When ScAs2P3 (space group P21/m) is calculated with r²SCAN, the atomic volume is 20 Å³/atom.
When NaPb2Sn (space group P4/mmm) is calculated with r2SCAN+rVV10, the net spin moment is 0.0 Bohr magnetons per atom.
When K2Sn2BiAs (space group Pmc21) is calculated with HSE06 with spin-orbit coupling, the Rashba spin-orbit coupling parameter at the bottom of the conduction band in HSE06 is 2.36 eV Å, the fraction of the CBM spin texture along a single axis (HSE06) is 83 %, the HSE06 overall share of conduction-band-edge spins along a single axis is 81 %, the valley splitting at the valence band maximum (HSE06) is 0.000 meV and the difference between the minimum direct gap and the fundamental gap (HSE06+SOC) is 0.02 eV.
When ternary skutterudite Rh2Ge3Se3 (space group R-3) is calculated with HSE, the computed minimum vertical gap between the valence and conduction bands is 1.04 eV.
When Li4WO5 (space group C2/m) is calculated with r2SCAN+U, the net spin moment is 0.0 Bohr magnetons per atom.
We ran r²SCAN on Nb3Au2 (space group I4/mmm) and found that its theoretical density is 12.63 g/cm3, its formation energy ΔEcp relative to the most competing phases is -49 meV per atom, its E_coh is 5.42 eV atom⁻¹ and its total DOS at the Fermi energy is 0.68 per eV per atom.
When CdReCO6 (space group P-1) is calculated with r²SCAN, the total (electronic + ionic) dielectric constant is 5.
When Zr7TiO16 (space group P1) is calculated with r2SCAN, of the electrons alone, at long wavelengths, the real part of the refractive index is 2.277 and the Δn is 0.089.